Simulation summary

Task: estimate the DD-PBE0 on HSE06 geometries result for a nearest-neighbor C_N–Si_Al pair in w-AlN (charge +1, spin 1/2, about Cs symmetry, nucleus: Al with 3 N at 1.87 to 1.91 Å and 1 C at 1.99 Å, 1.99 Å from the atom with the most spin, mean of 2 alike) (remark: the isotropic part lacks core polarization).
Answer: isotropic component of the aluminum-27 hyperfine interaction -16.8 MHz and ²⁷Al anisotropic hyperfine constant b (A∥ = a + 2b) 3.53 MHz